Computed values

Calculations on (ethylcyclopentadienyl)(pyrrolyl)ruthenium adsorbed on a full inhibitor layer of bis(dimethylamino)dimethylsilane (bound by SiMe2(NMe2)2 → SiC4H12N* + C2H6N*; 1.1 per nm²), less one molecule per cell, on clean TiN(100) surface (supercell area of 1.78 nm²) with transition-state theory on r2SCAN+rVV10 (remark: not checked against measurements; with estimated vibrations) yield an activation energy for molecular desorption from the Arrhenius equation at 250 °C of 2.69 eV, a log10(A_des / s⁻¹) for molecular desorption at 250 °C of 17.9, a log10 of the molecular desorption rate constant in s⁻¹ at 150 °C of -14.1, a log10 of the molecular desorption rate constant in s⁻¹ at 250 °C of -8.0 and a log10 of the molecular desorption rate constant in s⁻¹ at 350 °C of -3.8. With transition-state theory on HSE06-D3(BJ)//r2SCAN+rVV10, we obtain for the reaction N-H* + HfCl4 → N-HfCl3* + HCl on aminated m-HfO₂(001) with 3.8 bridging NH₂/nm² and 3.8 bridging OH/nm² (supercell area 1.06 nm², p_gas = 10 Pa) (remark: r2SCAN+rVV10 missed its lab check on sticking probabilities; the slab has a lower form; with estimated vibrations) a log10 of the net turnover frequency in s⁻¹ at 150 °C, neglecting competing reactions of -3.3, a log10 of the net turnover frequency in s⁻¹ at 250 °C, neglecting competing reactions of -0.3, a log10 of the net turnover frequency in s⁻¹ at 350 °C, neglecting competing reactions of 1.8 and a log10 of the net turnover frequency in s⁻¹ at 450 °C, neglecting competing reactions of 3.2. With optB88-vdW//r2SCAN+rVV10, we obtain for the reaction O-H* + Hf(NMe2)4 → O-Hf(NMe2)3* + HNMe2 (Hf(NMe2)4 = tetrakis(dimethylamido)hafnium) at a full inhibitor layer of bis(dimethylamino)dimethylsilane (bound by SiMe2(NMe2)2 + H* → SiC4H12N* + C2H7N; 1.9 per nm²) on disordered RuO2 layer on Ru(0001), with 3.8 OH per nm² (a model of ruthenium's native oxide) (1.57 nm² cell) (remark: not checked against measurements; its electronic state is in doubt; one patch of a glass that a learned potential made; the top may be a constrained point on the way into the layer) an ETS relative to the separated reactants of -0.24 eV and a transition-state energy difference between the inhibited and uninhibited surfaces (inhibited − uninhibited, each at its best site) of 2.98 eV. With transition-state theory on HSE06-D3(BJ)//r2SCAN+rVV10, we obtain for the reaction C11H19O2* + H2 → Hthd + H* at a full inhibitor layer of 2,2,6,6-tetramethyl-3,5-heptanedione (enol) (bound by Hthd + OH* → C11H19O2* + H2O; 1.8 per nm²) on a-Al₂O₃ (7.2 OH/nm²) (supercell area 1.11 nm², p_gas = 10 Pa) (remark: r2SCAN+rVV10 missed its lab check on layers' densities and losses; a higher saddle may lie on the way; crowded by its periodic images; one patch of a glass that a learned potential made; the slab has a lower form) a log10 of the net turnover frequency in s⁻¹ at 150 °C, neglecting competing reactions of -21.0, a log10 of the net turnover frequency in s⁻¹ at 250 °C, neglecting competing reactions of -16.0, a log10 of the net turnover frequency in s⁻¹ at 350 °C, neglecting competing reactions of -13.0 and a log10 of the net turnover frequency in s⁻¹ at 450 °C, neglecting competing reactions of -10.8. Calculations on the reaction RuCp2 → Ru(C5H5)* + C5H5* (opening one of the surface's Si-O bonds; RuCp2 = bis(cyclopentadienyl)ruthenium) on amorphous SiO2 with 4.1 Si-CH3 per nm² (1.45 nm² cell) with rev-vdW-DF2//r2SCAN+rVV10 (remark: not checked against measurements; may include the release of crowding strain; one patch of a glass that a learned potential made; the slab may have a lower form) yield a reaction energy before product desorption, relative to the separated reactants of 3.76 eV. With transition-state theory on r2SCAN+rVV10, we obtain for the reaction N-H* + Hf(NMe2)4 → N-Hf(NMe2)3* + HNMe2 (Hf(NMe2)4 = tetrakis(dimethylamido)hafnium) at a full inhibitor layer of octylphosphonic acid (bound by OctPO3H2 + NH2* → PC8H18O3* + NH3; 4.3 per nm²) on amorphous Si₃N₄ film surface with NH₂ and NH site densities of 4.3 and 4.3 nm⁻², respectively (supercell area 1.16 nm², p_gas = 10 Pa) (remark: not checked against measurements; from a constrained structure, not a true saddle; its edge-sharing tetrahedra may be unusually reactive; one patch of a glass that a learned potential made; other bonds change too; the final products' energy is unknown; the slab has a lower form; with estimated vibrations) a log10 of the net turnover frequency in s⁻¹ at 150 °C, neglecting competing reactions of -146.3, a log10 of the net turnover frequency in s⁻¹ at 250 °C, neglecting competing reactions of -119.6 and a log10 of the net turnover frequency in s⁻¹ at 350 °C, neglecting competing reactions of -101.5. Calculations on tricarbonyl(trimethylenemethane)ruthenium adsorbed on a full inhibitor layer of HCOOH (bound by HCOOH → CHO2* + ½ H2; 6.7 per nm²), less one molecule per cell, on bare Cu(111) (1.48 nm² cell) with transition-state theory on optB88-vdW//r2SCAN+rVV10 (remark: not checked against measurements; with estimated vibrations) yield an activation energy for molecular desorption from the Arrhenius equation at 250 °C of 0.77 eV, a log10 of the molecular desorption rate constant in s⁻¹ at 150 °C of 8.3, a log10 of the molecular desorption rate constant in s⁻¹ at 250 °C of 10.1 and a log10 of the molecular desorption rate constant in s⁻¹ at 350 °C of 11.3. Calculations on the reaction Ru(tmm)(CO)3 → C7H5O3Ru* + H* (by C-H scission; Ru(tmm)(CO)3 = tricarbonyl(trimethylenemethane)ruthenium) at a full inhibitor layer of acetylacetone (enol) (bound by Hacac → C5H7O2* + ½ H2; 2.7 per nm²) on bare tungsten(110) (supercell area 1.48 nm², p_gas = 10 Pa) with transition-state theory on optB88-vdW//r2SCAN+rVV10 (remark: not checked against measurements; an unconfirmed saddle; assumes that the H is carried off; the top may be a constrained point on the way into the layer; with estimated vibrations) yield a log10 of the net turnover frequency in s⁻¹ at 150 °C, neglecting competing reactions of -25.6, a log10 of the net turnover frequency in s⁻¹ at 250 °C, neglecting competing reactions of -21.4 and a log10 of the net turnover frequency in s⁻¹ at 350 °C, neglecting competing reactions of -18.5. With transition-state theory on r2SCAN+rVV10, we obtain for dicarbonyl(cyclopentadienyl)(ethyl)ruthenium adsorbed on bare cubic TaN(100), distorted (1.54 nm² cell, gas at 10 Pa) (remark: not checked against measurements; a structure isn't fully relaxed; the ideal slab's distortion is peculiar to this cell) a log10 θeq of the intact molecule at 250 °C, neglecting reactions of 0.0. Calculations on the reaction MeSO3H → CH3O3S* + H* (by C-H scission; MeSO3H = methanesulfonic acid) on bare Ru(0001) (1.01 nm² cell) with RPBE//r2SCAN+rVV10 (remark: r2SCAN+rVV10 missed its lab check on barriers) yield an ETS relative to the separated reactants of 1.07 eV.